DFT results

Formula; Case; Theory; Valence band maximum below the vacuum level [eV]; experiment
herzenbergite (SnS); (010) face, 6.0 Å film; DFT-PBE; 5.13; SnS (Pnma): ionisation energy 4.71 eV (single crystal, 300 K, XPS)
zircon-type ThSiO₄(110) slab; 5.0 Å film; DFT-r2SCAN; 7.07; -